DFT results

Within r²SCAN with HSE06 band edges, As_Y in yttrium aluminum nitride (YAl3N4) (Cm) (ordered alloy, under the most favorable growth conditions for the defect, Δμ_As = -0.75 eV and Δμ_Y = -2.89 eV relative to the elemental phases) (remark: the host itself is unstable; the chemical potentials are unsure; not checked against measurements) is found to have a formation energy with Fermi level at valence band top (charge -1) of 6.01 eV and a formation energy with Fermi level at valence band top (charge -2) of 9.85 eV.
W_Ga in ordered Ga0.5Al0.5Sb (P-4m2) (ordered alloy, under the most favorable growth conditions for the defect, Δμ_W = 0 eV and Δμ_Ga = -0.41 eV relative to the elemental phases) was studied in r²SCAN+rVV10 with HSE06 band edges (remark: not checked against measurements), where its formation energy with Fermi level at valence band top (charge +1) equals 3.04 eV, its formation energy with Fermi level at valence band top (charge 0) equals 3.72 eV, its formation energy with Fermi level at valence band top (charge -1) equals 4.83 eV, its formation energy with Fermi level at valence band top (charge -2) equals 6.44 eV and its formation energy with Fermi level in mid gap equals 3.58 eV.